Calculated properties

WC predicts that Ca6Sc2Cu5Au3 (space group I4mm) has an electronic density of states near the Fermi level (within about 0.4 eV) of 0.684 states/eV per atom.
PBEsol+DMFT gives Cu replacing Zn (Cu_Zn) in orthorhombic MnZnSnSe₄ (space group Imma) (1 of 4 replaced) a largest persistent d-electron local moment in the paramagnet of 4.413 Bohr magnetons and a maximum instantaneous local moment of a d shell of 4.467 Bohr magnetons.
hybrid DFT (HSE06) gives the tetragonal MoNi₂Zn(110) surface (space group P4/mmm) (11.1 Å thick film) a computed bandgap energy of 0.00 eV.
PET-OMat-S (machine-learned potential) gives tetragonal ZrTiPd (space group P4/mmm) an average volume per atom of 18.2 Å³ per atom.
r2SCAN+SOC predicts that Ba2AgCu (space group R3m) has a computed bandgap energy of 0.00 eV.
DFT (LDA) gives the orthorhombic YNiGe₂(100) surface (space group Cmcm) (8.1 Å thick film) (remark: doubtful: it includes the strain energy of another functional's geometry) a surface energy of 1.55 J m⁻².
r2SCAN+SOC predicts that a neutral Zr vacancy (3-fold site) in Zr4ZnO2 (space group P21/m) (28-atom cell, from the pure elements) (remark: doubtful: it includes the strain energy of another functional's geometry) has a ΔEf of 1.12 eV.
hybrid DFT (HSE06) predicts that a (010) slab of Mn₂GeO₄ (≈14 Å thick, Mn → Zn substitution at the outermost Mn sites) has an ionization energy of 5.75 eV.
MACE-MPA-0 (machine-learned potential) gives the cubic Nb(111) surface (space group Fd-3m) (11.0 Å thick film) a surface energy of 2.00 J m⁻². As measured, Nb (Im-3m) has a mean surface energy of 2.1 J/m² (high temperature, printed temperature unit doubtful).
r2SCAN+D4 predicts that S substituting for O (site 1 of 3) in Sr2ZnO3 (space group Pnma) (1 in 24) has a substitution energy E_sub of 1.77 eV.
PBEsol+DMFT predicts that TlGeVCl6 (space group P312) has a largest persistent d-electron local moment in the paramagnet of 2.015 Bohr magnetons and a maximum instantaneous local moment of a d shell of 2.241 Bohr magnetons.
GAM predicts that Ge substituting for Sb in Cu3SbS4 (space group P-43m) (1 in 4) has an electronic density of states near the Fermi level (within about 0.4 eV) of 0.471 states/eV per atom.
SG4 predicts that tetragonal SnGe₅ (space group P-4m2) has an electronic density of states near the Fermi level (within about 0.4 eV) of 0.072 states/eV per atom.
PET-OMat-S (machine-learned potential) gives Ni substituting for Co (site 4 of 5) in Co5Pt7 (space group Cm) (1 in 15) a substitution energy E_sub of 0.06 eV.
PET-OMAD-S (machine-learned potential) predicts that orthorhombic PbSi₄ (space group Imm2) has an average volume per atom of 23.2 Å³ per atom.
DFT-PBEsol gives the orthorhombic Pt₃Au(110) surface (space group Pmmm) (4.6 Å thick film) (remark: doubtful) an electronic density of states near the Fermi level (within about 0.2 eV) of 1.800 states/eV per atom.
DFT (r2SCAN) predicts that a (0001) film of Ba2NiF6 (about 9 Å thick (on the ordered crystal's own axes)) has a computed bandgap energy of 3.59 eV.
PET-MAD-S 1.6 (machine-learned potential) predicts that the tetragonal MgRuGa(110) surface (space group I4mm) (9.0 Å thick film) has a surface energy of 1.61 J m⁻².
HISS gives monoclinic La₄Fe₄Si₅Ge₃ (space group Cm) a computed bandgap energy of 0.00 eV.
SevenNet-0 (machine-learned potential) gives a neutral Ga-on-S antisite defect (Ga_S) in tetragonal BaCu₂GaS₄ (space group I-42m) (32-atom host supercell, chemical potentials taken from the elemental phases) a ΔEf of 1.03 eV.
hybrid DFT (HSE06) predicts that the trigonal KCrOsO₆(11-20) surface (space group P312) (5.1 Å thick film) (remark: not the ground state) has a largest single-site spin moment (m_max) of 0.939 Bohr magnetons.
LAK predicts that Sn replacing Ga (Sn_Ga) in rhombohedral GaBPAs (space group R3m) (biaxially strained by -1.2% in the ordered crystal's own (0001) plane, 1 out of 7) (remark: doubtful: it includes the strain energy of another functional's geometry) has a substitution energy E_sub of 2.78 eV.
DFT (LDA) predicts that tetragonal In₃P₂Sb (space group I-4m2) has a computed bandgap energy of 0.00 eV.
DFT (r2SCAN) predicts that a neutral Mg-on-Au antisite defect (Mg_Au) (site 3 of 3) in tetragonal Ba₂MgAu₄Ge₃ (space group P-4m2) (30-atom supercell) has an electronic density of states near the Fermi level (within about 0.4 eV) of 0.431 states/eV per atom.